With r²SCAN, we obtain for MgSmSi (space group #139) (elements: metals) an energy of the cheapest swap of two unlike atoms of 2.41 eV.

Calculations on the (230) surface of Mg3CdS4 (space group Pmn21) with r2SCAN+rVV10 yield a surface energy of 0.69 J/m².

Calculations on a (114) slab of SnIn2CrAs4 (space group #121) with r2SCAN+rVV10 yield a surface energy of 0.78 J/m².

With HSEsol, we obtain for Zn15CdGe15Sb32Po (space group #81) a volume of 28.5 Å³ per atom.

Calculations on Ca13Pb2Ti15Tc2O48 (space group P1) with r²SCAN yield a volume of 11.3 Å³ per atom.

With r²SCAN, we obtain for the (0001) surface of CuTe (space group R3m) a surface energy of 0.12 J/m².

Calculations on Nb8NaC6As4 (space group #10) with r²SCAN yield a volume of 15.2 Å³ per atom.

With HSE, we obtain for CsRbAl2Te4 (space group C2/c) a computed band gap of 2.86 eV.

With r²SCAN, we obtain for the (010) surface of SnO(SO4) (space group C2/c) (remark: perhaps lowered by a distortion) a surface energy of 0.79 J/m².

With r²SCAN, we obtain for a (001) slab of AlW3 (space group #129) (remark: on (001), with the saddle 0.06 eV below the gas) a barrier to splitting gaseous H2O in r2SCAN of 0.00 eV.

With r2SCAN+rVV10, we obtain for RbTi4O3N2 (space group R-3m) a magnetic moment of 0.00 μB per atom.

With r2SCANh, we obtain for TlLa7GaAl7O24 (space group R3) a volume of 10.9 Å³ per atom.